First-principles data

## monoclinic ZrO₂, Ge–F defect pair (Ge_Zr–Fᵢ), charge -3, atom: F with 3 Zr at 2.20 to 2.65 Å and 6 O at 2.32 to 2.75 Å, part of the defect
r²SCAN results
Bader charge of F (ground state): -0.81 e